* ZnSiN2 (R3m), (11-20) surface, 6.2 Å film: PBEsol+D3(BJ) (remark: doubtful: it includes the strain energy of another functional's geometry) surface energy γ 1.9 J m⁻²